DFT results

GdZnAsO (P4/nmm) was studied in HSE06, where its calculated band gap equals 1.77 eV.